G0W0@ωB97X-D3(BJ)//ωB97X-D3(BJ) predicts that gaseous SbI (name: antimony monoiodide) (remark: not checked against measurements) has a binding energy of occupied level 7 (counted from the highest, with levels of like energy grouped) of 21.4 eV.
G0W0@ωB97X-D3(BJ)//ωB97X-D3(BJ) predicts that gaseous TiOBr2 (name: dibromooxotitanium) (remark: not checked against measurements) has a binding energy of occupied level 7 (counted from the highest, with levels of like energy grouped) of 13.6 eV, a binding energy of occupied level 8 (counted from the highest, with levels of like energy grouped) of 24.0 eV and a binding energy of occupied level 9 (counted from the highest, with levels of like energy grouped) of 28.2 eV.
G0W0@ωB97X-D3(BJ)//ωB97X-D3(BJ) gives gaseous Cr(PF3) (name: (trifluorophosphine)chromium) (remark: not checked against measurements) a binding energy of occupied level 7 (counted from the highest, with levels of like energy grouped) of 16.8 eV, a binding energy of occupied level 8 (counted from the highest, with levels of like energy grouped) of 17.9 eV, a binding energy of occupied level 9 (counted from the highest, with levels of like energy grouped) of 19.0 eV, a binding energy of occupied level 10 (counted from the highest, with levels of like energy grouped) of 19.9 eV, a binding energy of occupied level 11 (counted from the highest, with levels of like energy grouped) of 23.0 eV and a binding energy of occupied level 12 (counted from the highest, with levels of like energy grouped) of 38.8 eV.
G0W0@ωB97X-D3(BJ)//ωB97X-D3(BJ) gives gaseous TaCl4(OCH2CF3) (name: tetrachloro(2,2,2-trifluoroethoxo)tantalum) (remark: not checked against measurements) a binding energy of occupied level 7 (counted from the highest, with levels of like energy grouped) of 13.3 eV, a binding energy of occupied level 8 (counted from the highest, with levels of like energy grouped) of 13.8 eV, a binding energy of occupied level 9 (counted from the highest, with levels of like energy grouped) of 13.9 eV, a binding energy of occupied level 10 (counted from the highest, with levels of like energy grouped) of 14.0 eV, a binding energy of occupied level 11 (counted from the highest, with levels of like energy grouped) of 14.8 eV and a binding energy of occupied level 12 (counted from the highest, with levels of like energy grouped) of 15.5 eV.
G0W0@ωB97X-D3(BJ)//ωB97X-D3(BJ) gives gaseous MoHCl3 (name: trichlorohydridomolybdenum) (remark: not checked against measurements) a binding energy of occupied level 7 (counted from the highest, with levels of like energy grouped) of 13.4 eV, a binding energy of occupied level 8 (counted from the highest, with levels of like energy grouped) of 14.0 eV, a binding energy of occupied level 9 (counted from the highest, with levels of like energy grouped) of 14.2 eV and a binding energy of occupied level 10 (counted from the highest, with levels of like energy grouped) of 25.1 eV.
G0W0@ωB97X-D3(BJ)//ωB97X-D3(BJ) predicts that gaseous AsCl2(SMe) (name: dichloro(methanethiolato)arsine) has a binding energy of occupied level 7 (counted from the highest, with levels of like energy grouped) of 15.5 eV and a binding energy of occupied level 8 (counted from the highest, with levels of like energy grouped) of 18.7 eV.
G0W0@ωB97X-D3(BJ)//ωB97X-D3(BJ) gives gaseous IrCp(PH3) (name: (cyclopentadienyl)(phosphine)iridium) (remark: not checked against measurements) a binding energy of occupied level 7 (counted from the highest, with levels of like energy grouped) of 8.6 eV, a binding energy of occupied level 8 (counted from the highest, with levels of like energy grouped) of 9.4 eV, a binding energy of occupied level 9 (counted from the highest, with levels of like energy grouped) of 9.6 eV, a binding energy of occupied level 10 (counted from the highest, with levels of like energy grouped) of 9.9 eV, a binding energy of occupied level 11 (counted from the highest, with levels of like energy grouped) of 10.4 eV and a binding energy of occupied level 12 (counted from the highest, with levels of like energy grouped) of 11.8 eV.
G0W0@ωB97X-D3(BJ)//ωB97X-D3(BJ) predicts that gaseous TiF2(NH3) (name: amminedifluorotitanium) (remark: not checked against measurements) has a binding energy of occupied level 7 (counted from the highest, with levels of like energy grouped) of 18.8 eV, a binding energy of occupied level 8 (counted from the highest, with levels of like energy grouped) of 29.9 eV, a binding energy of occupied level 9 (counted from the highest, with levels of like energy grouped) of 34.0 eV and a binding energy of occupied level 10 (counted from the highest, with levels of like energy grouped) of 34.4 eV.
G0W0@ωB97X-D3(BJ)//ωB97X-D3(BJ) predicts that gaseous CrBr3 (name: chromium tribromide) (remark: not checked against measurements) has a binding energy of occupied level 7 (counted from the highest, with levels of like energy grouped) of 11.8 eV, a binding energy of occupied level 8 (counted from the highest, with levels of like energy grouped) of 12.3 eV, a binding energy of occupied level 9 (counted from the highest, with levels of like energy grouped) of 12.4 eV, a binding energy of occupied level 10 (counted from the highest, with levels of like energy grouped) of 12.9 eV, a binding energy of occupied level 11 (counted from the highest, with levels of like energy grouped) of 13.2 eV and a binding energy of occupied level 12 (counted from the highest, with levels of like energy grouped) of 13.3 eV.
G0W0@ωB97X-D3(BJ)//ωB97X-D3(BJ) predicts that gaseous SiF3(OMe) (name: trifluoro(methoxy)silane) has a binding energy of occupied level 7 (counted from the highest, with levels of like energy grouped) of 17.0 eV, a binding energy of occupied level 8 (counted from the highest, with levels of like energy grouped) of 18.4 eV and a binding energy of occupied level 9 (counted from the highest, with levels of like energy grouped) of 18.5 eV.
G0W0@ωB97X-D3(BJ)//ωB97X-D3(BJ) predicts that gaseous V(OiPr)2 (name: diisopropoxovanadium) (remark: not checked against measurements) has a binding energy of occupied level 7 (counted from the highest, with levels of like energy grouped) of 13.1 eV, a binding energy of occupied level 8 (counted from the highest, with levels of like energy grouped) of 13.7 eV, a binding energy of occupied level 9 (counted from the highest, with levels of like energy grouped) of 13.8 eV, a binding energy of occupied level 10 (counted from the highest, with levels of like energy grouped) of 14.7 eV, a binding energy of occupied level 11 (counted from the highest, with levels of like energy grouped) of 15.3 eV and a binding energy of occupied level 12 (counted from the highest, with levels of like energy grouped) of 16.0 eV.
G0W0@ωB97X-D3(BJ)//ωB97X-D3(BJ) predicts that gaseous GeH3(OSiMe3) (name: (trimethylsiloxy)germane) has a binding energy of occupied level 7 (counted from the highest, with levels of like energy grouped) of 14.0 eV, a binding energy of occupied level 8 (counted from the highest, with levels of like energy grouped) of 14.5 eV, a binding energy of occupied level 9 (counted from the highest, with levels of like energy grouped) of 14.7 eV, a binding energy of occupied level 10 (counted from the highest, with levels of like energy grouped) of 16.0 eV and a binding energy of occupied level 11 (counted from the highest, with levels of like energy grouped) of 19.0 eV.
G0W0@ωB97X-D3(BJ)//ωB97X-D3(BJ) predicts that gaseous PdBr2 (name: palladium dibromide) (remark: not checked against measurements) has a binding energy of occupied level 7 (counted from the highest, with levels of like energy grouped) of 13.0 eV, a binding energy of occupied level 8 (counted from the highest, with levels of like energy grouped) of 13.1 eV and a binding energy of occupied level 9 (counted from the highest, with levels of like energy grouped) of 23.8 eV.
G0W0@ωB97X-D3(BJ)//ωB97X-D3(BJ) predicts that gaseous Rh(allyl)(CO)2 (name: (allyl)dicarbonylrhodium) (remark: not checked against measurements) has a binding energy of occupied level 7 (counted from the highest, with levels of like energy grouped) of 15.1 eV, a binding energy of occupied level 8 (counted from the highest, with levels of like energy grouped) of 15.6 eV, a binding energy of occupied level 9 (counted from the highest, with levels of like energy grouped) of 15.7 eV, a binding energy of occupied level 10 (counted from the highest, with levels of like energy grouped) of 15.8 eV, a binding energy of occupied level 11 (counted from the highest, with levels of like energy grouped) of 16.8 eV and a binding energy of occupied level 12 (counted from the highest, with levels of like energy grouped) of 18.8 eV.
G0W0@ωB97X-D3(BJ)//ωB97X-D3(BJ) predicts that gaseous WF (name: tungsten monofluoride) (remark: not checked against measurements) has a binding energy of occupied level 7 (counted from the highest, with levels of like energy grouped) of 34.8 eV.
G0W0@ωB97X-D3(BJ)//ωB97X-D3(BJ) gives gaseous InMeBr (name: bromo(methyl)indium) (remark: not checked against measurements) a binding energy of occupied level 7 (counted from the highest, with levels of like energy grouped) of 13.5 eV, a binding energy of occupied level 8 (counted from the highest, with levels of like energy grouped) of 14.5 eV, a binding energy of occupied level 9 (counted from the highest, with levels of like energy grouped) of 22.2 eV, a binding energy of occupied level 10 (counted from the highest, with levels of like energy grouped) of 23.0 eV, a binding energy of occupied level 11 (counted from the highest, with levels of like energy grouped) of 24.7 eV and a binding energy of occupied level 12 (counted from the highest, with levels of like energy grouped) of 24.9 eV.
G0W0@ωB97X-D3(BJ)//ωB97X-D3(BJ) predicts that gaseous AcOtBu (name: tert-butyl acetate) has a binding energy of occupied level 7 (counted from the highest, with levels of like energy grouped) of 13.8 eV, a binding energy of occupied level 8 (counted from the highest, with levels of like energy grouped) of 14.3 eV, a binding energy of occupied level 9 (counted from the highest, with levels of like energy grouped) of 14.4 eV, a binding energy of occupied level 10 (counted from the highest, with levels of like energy grouped) of 14.9 eV, a binding energy of occupied level 11 (counted from the highest, with levels of like energy grouped) of 15.1 eV and a binding energy of occupied level 12 (counted from the highest, with levels of like energy grouped) of 15.4 eV.
G0W0@ωB97X-D3(BJ)//ωB97X-D3(BJ) gives gaseous WSF3 (name: trifluorosulfidotungsten) (remark: not checked against measurements) a binding energy of occupied level 7 (counted from the highest, with levels of like energy grouped) of 15.9 eV, a binding energy of occupied level 8 (counted from the highest, with levels of like energy grouped) of 16.4 eV, a binding energy of occupied level 9 (counted from the highest, with levels of like energy grouped) of 17.0 eV, a binding energy of occupied level 10 (counted from the highest, with levels of like energy grouped) of 17.0 eV, a binding energy of occupied level 11 (counted from the highest, with levels of like energy grouped) of 17.8 eV and a binding energy of occupied level 12 (counted from the highest, with levels of like energy grouped) of 21.5 eV.
G0W0@ωB97X-D3(BJ)//ωB97X-D3(BJ) predicts that gaseous RhH2Cl (name: chlorodihydridorhodium) (remark: not checked against measurements; a species has a lower, rearranged form) has a binding energy of occupied level 7 (counted from the highest, with levels of like energy grouped) of 13.2 eV, a binding energy of occupied level 8 (counted from the highest, with levels of like energy grouped) of 13.2 eV and a binding energy of occupied level 9 (counted from the highest, with levels of like energy grouped) of 24.0 eV.
G0W0@ωB97X-D3(BJ)//ωB97X-D3(BJ) gives gaseous Rh(EtCp)(C2H4) (name: (ethylcyclopentadienyl)(ethylene)rhodium) (remark: not checked against measurements) a binding energy of occupied level 7 (counted from the highest, with levels of like energy grouped) of 12.2 eV, a binding energy of occupied level 8 (counted from the highest, with levels of like energy grouped) of 12.4 eV, a binding energy of occupied level 9 (counted from the highest, with levels of like energy grouped) of 12.8 eV, a binding energy of occupied level 10 (counted from the highest, with levels of like energy grouped) of 13.3 eV, a binding energy of occupied level 11 (counted from the highest, with levels of like energy grouped) of 13.6 eV and a binding energy of occupied level 12 (counted from the highest, with levels of like energy grouped) of 14.1 eV.
G0W0@ωB97X-D3(BJ)//ωB97X-D3(BJ) predicts that gaseous As(NH2)(OtBu)2 (name: aminobis(tert-butoxy)arsine) has a binding energy of occupied level 7 (counted from the highest, with levels of like energy grouped) of 12.4 eV, a binding energy of occupied level 8 (counted from the highest, with levels of like energy grouped) of 12.7 eV, a binding energy of occupied level 9 (counted from the highest, with levels of like energy grouped) of 13.1 eV, a binding energy of occupied level 10 (counted from the highest, with levels of like energy grouped) of 13.3 eV, a binding energy of occupied level 11 (counted from the highest, with levels of like energy grouped) of 14.0 eV and a binding energy of occupied level 12 (counted from the highest, with levels of like energy grouped) of 14.3 eV.
G0W0@ωB97X-D3(BJ)//ωB97X-D3(BJ) predicts that gaseous NiF(OH) (name: fluoro(hydroxo)nickel) (remark: not checked against measurements) has a binding energy of occupied level 7 (counted from the highest, with levels of like energy grouped) of 13.8 eV, a binding energy of occupied level 8 (counted from the highest, with levels of like energy grouped) of 14.0 eV, a binding energy of occupied level 9 (counted from the highest, with levels of like energy grouped) of 14.1 eV, a binding energy of occupied level 10 (counted from the highest, with levels of like energy grouped) of 15.1 eV, a binding energy of occupied level 11 (counted from the highest, with levels of like energy grouped) of 15.3 eV and a binding energy of occupied level 12 (counted from the highest, with levels of like energy grouped) of 16.0 eV.
G0W0@ωB97X-D3(BJ)//ωB97X-D3(BJ) predicts that gaseous InH(NEtMe) (name: (ethylmethylamido)hydridoindium) (remark: not checked against measurements) has a binding energy of occupied level 7 (counted from the highest, with levels of like energy grouped) of 12.6 eV, a binding energy of occupied level 8 (counted from the highest, with levels of like energy grouped) of 13.1 eV, a binding energy of occupied level 9 (counted from the highest, with levels of like energy grouped) of 13.3 eV, a binding energy of occupied level 10 (counted from the highest, with levels of like energy grouped) of 14.3 eV, a binding energy of occupied level 11 (counted from the highest, with levels of like energy grouped) of 15.3 eV and a binding energy of occupied level 12 (counted from the highest, with levels of like energy grouped) of 15.7 eV.
G0W0@ωB97X-D3(BJ)//ωB97X-D3(BJ) predicts that gaseous TaCl(OEt) (name: chloro(ethoxo)tantalum) (remark: not checked against measurements; a ground state's spin is unsure; spin-contaminated) has a binding energy of occupied level 7 (counted from the highest, with levels of like energy grouped) of 12.6 eV, a binding energy of occupied level 8 (counted from the highest, with levels of like energy grouped) of 14.0 eV, a binding energy of occupied level 9 (counted from the highest, with levels of like energy grouped) of 14.3 eV, a binding energy of occupied level 10 (counted from the highest, with levels of like energy grouped) of 15.3 eV, a binding energy of occupied level 11 (counted from the highest, with levels of like energy grouped) of 16.9 eV and a binding energy of occupied level 12 (counted from the highest, with levels of like energy grouped) of 16.9 eV.